Simulation summary

In the lab, C (Fd-3m) shows a smallest direct gap of 7.5 eV (diamond, approximate). HSE06 predicts that diamond (C) has a theoretical minimum direct energy gap of 7.019 eV.